DFT results

[CCSD(T)//ωB97X-D3(BJ)] gas-phase dissociative electron attachment e⁻ + Mg(NH2)(NEtMe) → Mg(NEtMe) + NH2⁻ (remark: not checked against measurements): thermochemical threshold at 0 K = 2.93 eV
[ωB97M-V/SMD//B3LYP-D4] Ge–Sn bond cleavage in GeH2(OH)-SnH3 (a cluster model of GeSn) by HF in aqueous solution, associative attack at 1 molar etchant, with 3 more water molecules included explicitly (remark: this method missed its lab check): ΔEel(separated reactants → product complex) = -30.5 kJ mol⁻¹
[PBEsol + defect scattering theory] YAl3 in P63/mmc, hexagonal, missing aluminum atom (remark: not checked against measurements): direction-averaged residual resistivity per atomic percent in the dilute limit = 38.1 μΩ cm per at.%
[r2SCAN+rVV10] freestanding (101)-oriented rutile SnO2 (P42/mnm) film 6 cation layers thick, pristine surfaces, ε_biaxial = -2% (remark: not checked against measurements): mean bond distance from surface O to its 2 nearest-neighbor cations = 1.98 angstrom, ⟨q_Bader⟩ of surface O_2c = -1.20 e, mean bond distance from surface O to its 3 nearest-neighbor cations = 2.11 angstrom, ⟨q_Bader⟩ of surface O_3c = -1.27 e
[transition-state theory on optB88-vdW//r2SCAN+rVV10] a-SiO2 (4.1 OH/nm²), reaction O-H* + MoO2Cl2 → O-MoO2Cl* + HCl at a full inhibitor layer of (diethylamino)trimethylsilane (bound by SiMe3(NEt2) + H* → SiC3H9* + C4H11N; 2.8 per nm²), surface cell area 1.45 nm², p = 10 Pa (remark: not checked against measurements; one patch of a glass that a learned potential made; the slab has a lower form; with estimated vibrations): log₁₀ of the net reaction rate per surface site (s⁻¹) at 250 °C, side reactions ignored = -7.7, log₁₀ of the net reaction rate per surface site (s⁻¹) at 400 °C, side reactions ignored = -6.3, log₁₀ of the net reaction rate per surface site (s⁻¹) at 550 °C, side reactions ignored = -5.3
[PBEsol on r2SCAN+rVV10 geometries] a free-standing (001) film of 5 cation layers cut from tetragonal (P42/nmc) HfO2, indexed on a 3.6 × 3.6 × 5.2 Å cell, bare (remark: not checked against measurements; it may have no barrier to the lower form; only metastable): γ_surf (mean of both faces) = 1.44 J m⁻², ΔE vs. bulk monoclinic (P21/c) = 590.9 meV per cation, abs(E_vac(top face) − E_vac(bottom face)) = 0.01 eV
[DFT (PBEsol)] polar orthorhombic (Pca21) ZrO2 with Y on 6.25% of the cation sites, compensating vacancies on 1.56% of the O sites and uncompensated vacancies on 3.12% of the O sites, stress-free, one quasi-random Zr30Y2O61 cell (remark: not checked against measurements): VRH bulk modulus = 195 GPa, VRH shear modulus = 92 GPa
[DD-PBE0 on HSE06 geometries] InGaZnO4 in P2/m, Sn on In's site next to a vacancy of Zn, Ga and Zn ordered in rows, charge 0, spin 1/2, on the In site with 6 O at a mean 2.19 Å, about C1 symmetry, nucleus: In with 6 O at 2.13 to 2.24 Å, 3.3 Å from the atom with the most spin (remark: this charge is never the stable one): e²Qq/h of ¹¹⁵In = 203 MHz, Voronoi atomic spin population ρ = -0.001 electrons